Simulation summary

According to B3PW91, rock-salt BaSe (space group Fm-3m) has a theoretical band gap of 3.32 eV. Measurements on it find a band gap of 3.7 eV. According to HSE06@PBE, GaBNP (space group P3m1) ((0001) in-plane biaxial strain of -1.5%) has a theoretical band gap of 1.40 eV. According to PBEsol, GaRu₂Ta₃ (space group P4/mmm) has a theoretical band gap of 0.00 eV. At the r2SCAN+SOC level, NbTa₂TiN₄ (space group I4̄m2) (lattice parameters set to TiTa₂NbC₄ values) shows a theoretical band gap of 0.00 eV. At the r2SCAN level, Os (space group P6₃/mmc) (at a pressure of 6 GPa) shows a theoretical band gap of 0.00 eV. Measurements on Os (P63/mmc) at ambient pressure find a band gap of 0 eV (a metal, no gap). According to PBEsol, zincblende BP has a theoretical band gap of 1.11 eV. Experiment gives it a band gap of 2.0 eV (zinc blende). At the LAK level, KTaO3 (space group Pm-3m) (+2% biaxial strain in the (001) plane) shows a theoretical band gap of 2.62 eV. In experiments on unstrained KTaO3 (perovskite, cubic, Pm-3m), the band gap is 3.62 eV (286 K, second of two analyses, Faraday effect). According to GW (G₀W₀@PBE), Al₂GaP₃ (space group I4̄m2) has a theoretical band gap of 2.24 eV.